First-principles data

| Crystal | System | Theory | Remark | Decadic logarithm of the ZPVE-corrected rate constant of the reverse reaction in s⁻¹ at 125 °C | Decadic logarithm of the ZPVE-corrected rate constant of the reverse reaction in s⁻¹ at 400 °C |
|---|---|---|---|---|---|
| a Ge dangling bond (backed by three Ge) near the interface of HfO2 on Ge(001) | 0.7 Å into the Ge from interface 2, the lower (001) face of Ge against HfO2, total charge 0, reaction: Ge-H + H′2 → Ge-H′ + HH′ | r²SCAN+rVV10 + transition-state theory with a kT/h prefactor | one path at one site in one model; an end point may not be fully relaxed; more than one step, with one saddle converged; not checked against measurements | -2.0 | 4.3 |
| normal Si-Si bond close to the Si(001)/SiO2 interface in model 2 | 1.9 Å into the Si from interface 1, total charge +1, reaction: Si-H-Si → Si-Si + H on a nearby anion | HISS + transition-state theory with a kT/h prefactor | one path at one site in one model; the products have a lower arrangement; not checked against measurements | 4.6 | 8.2 |